DFT results

| crystal | system | theory | remark | result |
|---|---|---|---|---|
| W self-diffusion along the coherent interface of W(001) with TiN(001) | matched at 1:1 surface cells, rotated by 0°, TiN strained by 5.9% and 5.9% | PBEsol | the same calculation in r2SCAN missed its lab check; an idealized interface; the path in the bulk is nearly flat, and its top is unsure | activation energy in the easiest direction minus the bulk value 0.39 eV |
| a 6-atom Ru cluster on bare GaN(10-10) | lowest form found, unreacted with the surface | r2SCAN+rVV10 | this method missed its lab check; the intact adatom is only metastable; a larger cell may hold a lower, longer shape; the flat form isn't level | energy gain per atom on clustering of isolated adatoms (positive if clustering is favorable) 1.73 eV; energy to remove one atom from the cluster as an isolated adatom 2.49 eV |